Simulation summary

We ran r2SCAN+rVV10 shifted to the HSE06 gap on As2CsMg4Sb in #123 and found that its calculated optical absorption onset relative to Eg is 0.19 eV, its photon energy at which the direct absorption coefficient reaches 10 μm⁻¹ is 3.12 eV, its direct contribution to the absorption coefficient at 589 nm is 1.5 per μm and its theoretical maximum power conversion efficiency of a 0.5 μm thick solar cell from direct absorption is 20.9 %.